DFT results

Nb3Te4 [P63/m] was studied in r2SCAN+rVV10, where its mass per unit volume equals 7.20 g cm⁻³, its formation energy with respect to competing phases equals -33 meV per atom, its cohesive energy equals 4.89 eV per atom and its D(E_F) equals 0.48 per eV per atom.